Computed values

crystal; case; theory; remark; result
hydroxyl-covered monoclinic ZrO2(-111) with a bridging OH density of 4.5 × 10¹⁴ cm⁻²; "surface O atom (bonded to H and Zr, and to Zn of the adsorbate; 0.4 Å above the adsorbate-free surface's top heavy atom) beside intact adsorbed ZnEt2, 0.75 nm⁻² coverage"; r2SCAN+rVV10; a bond of the surface opens; "bond length O-H 0.96 Å; bond length O-Zr 2.10 Å; bond length O-Zn (to the adsorbate) 2.14 Å"
hydroxylated monoclinic HfO2(001), with 7.6 bridging OH per nm²; "surface O atom (bonded to H and 2 Hf; donating an H bond to O; 0.3 Å below the adsorbate-free surface's top heavy atom) beside reacted HBr (split into Br (on Hf) and H (on O)), coverage 0.95 per nm²"; r2SCAN+rVV10; other products may be lower; "bond length O-H 1.00 Å; shortest bond length O-Hf 2.10 Å; longest bond length O-Hf 2.12 Å; hydrogen-bond length from H to its acceptor (donated to O) 1.70 Å"